First-principles data

Al4HfZrC5 (space group R3m, #160), -3% biaxial (0001) strain at constant perpendicular cell length
functional: DFT (PBE)
density of states within about 0.4 eV of the Fermi level: 0.152 states/eV per atom

PbSiGe2 (space group P-4m2, #115), atomic ordering with P222 symmetry
functional: DFT (PBE)
remark: doubtful
density of states within about 0.4 eV of the Fermi level: 0.138 states/eV per atom

WTa3O8 (space group Cmmm, #65), (001) biaxial strain, ε = +3%
functional: revPBE
density of states within about 0.4 eV of the Fermi level: 0.415 states/eV per atom

Zr6NbN7 (space group R-3m), -0.5% biaxial strain in the (0001) plane
functional: AM05
density of states within about 0.4 eV of the Fermi level: 0.325 states/eV per atom

WTiMo2Se8 (space group Pmm2, #25)
functional: rev-vdW-DF2
density of states within about 0.4 eV of the Fermi level: 0.359 states/eV per atom

TaNb3Se8 (space group P2/m, #10)
functional: GFN1-xTB (tight binding)
density of states within about 0.4 eV of the Fermi level: 1.228 states/eV per atom

Zr2Fe3Ge (space group P63/mmc, #194)
functional: DFT-LDA
density of states within about 0.4 eV of the Fermi level: 0.829 states/eV per atom
spin polarisation near the Fermi level: -16.49 %
largest spin moment on one atom: 1.315 μB

cobalt aluminide (CoAl) (space group R-3m, #166), ferromagnetic (10-11) sheets with alternating magnetization
functional: DFT (PBEsol)
density of states within about 0.4 eV of the Fermi level: 1.044 states/eV per atom
largest spin moment on one atom: 0.000 μB
energy relative to the ferromagnetic start: 8.69 meV per Co atom

RuCuAl4 (space group P4/nmm), +2% biaxial strain in the (001) plane, other dimensions held
functional: PW91
density of states within about 0.4 eV of the Fermi level: 0.442 states/eV per atom
energy relative to the unstrained cell: 9.286 meV/atom
mean in-plane stress, positive in tension: 4.423 GPa

Pb2SnNb3O9 (space group P4/mmm, #123)
functional: DFT (PBEsol)
density of states within about 0.4 eV of the Fermi level: 0.350 states/eV per atom

Hf4Mo3C3N4 (space group I4mm, #107)
functional: DFT-LDA
density of states within about 0.4 eV of the Fermi level: 0.531 states/eV per atom

PbGe15 (space group P3m1, #156)
functional: DFT-LDA
density of states within about 0.4 eV of the Fermi level: 0.072 states/eV per atom

Au3Ag4In5 (space group Cm, #8), (010) biaxial strain, ε = -0.75%
functional: DFT (PBEsol)
density of states within about 0.4 eV of the Fermi level: 0.280 states/eV per atom
mean in-plane stress, positive in tension: -1.036 GPa

HfTi2TaSi8 (space group Pm, #6), external pressure of 4 GPa
functional: DFT (PBEsol)
density of states within about 0.4 eV of the Fermi level: 0.354 states/eV per atom

GeSi5C5Sn (space group P3m1, #156), (0001) biaxial strain, ε = +1%
functional: DFT (PBE)
density of states within about 0.4 eV of the Fermi level: 0.114 states/eV per atom
energy relative to the unstrained cell: 2.186 meV/atom
mean in-plane stress, positive in tension: 2.793 GPa

V2Sn3S8Se2 (space group P3m1, #156), (0001) biaxial strain, ε = -3%
functional: r2SCAN meta-GGA
density of states within about 0.4 eV of the Fermi level: 0.328 states/eV per atom
spin polarisation near the Fermi level: 75.59 %
largest spin moment on one atom: 1.312 μB

Ag4In7Sb (space group R3m, #160)
functional: WC
density of states within about 0.4 eV of the Fermi level: 0.379 states/eV per atom

ZnCdCuO3 (space group P4mm)
functional: DFT-LDA
density of states within about 0.4 eV of the Fermi level: 0.317 states/eV per atom
largest spin moment on one atom: 0.000 μB

Ta2MoReS8 (space group Cm, #8), (100) biaxial strain, ε = +1.2%
functional: r2SCAN+D3(BJ)
remark: doubtful
density of states within about 0.4 eV of the Fermi level: 0.226 states/eV per atom

ZrTa2C3 (space group C2/m)
functional: SCAN
density of states within about 0.4 eV of the Fermi level: 0.271 states/eV per atom

Sc2NbVAl4Sb4 (space group C222), +0.8% biaxial strain in the (010) plane
functional: DFT (PBEsol)
density of states within about 0.4 eV of the Fermi level: 0.544 states/eV per atom
energy relative to the unstrained cell: 1.505 meV/atom
mean in-plane stress, positive in tension: 1.643 GPa

TaPt3Se8 (space group P2/m)
functional: DFT-LDA
density of states within about 0.4 eV of the Fermi level: 0.374 states/eV per atom

SrCu2PbSe4 (space group Ama2, #40)
functional: DFT (PBEsol)
density of states within about 0.4 eV of the Fermi level: 0.507 states/eV per atom

SnPd4Te5Se5 (space group P3m1), -0.75% uniaxial strain along [1-100]
functional: r2SCAN+rVV10
density of states within about 0.4 eV of the Fermi level: 0.450 states/eV per atom
energy relative to the unstrained cell: 0.308 meV/atom
uniaxial stress, positive in tension: -0.505 GPa